Calculated properties

rigid-ion Morse (force field) predicts that O₈Si₂SnZr in Cm (remark: doubtful: the cell and its end members may not have kept one structure) has a mixing energy relative to ZrSi₃O₈ and ZrSn₃O₈ in the Fmm2 structure of -7.619 meV/atom.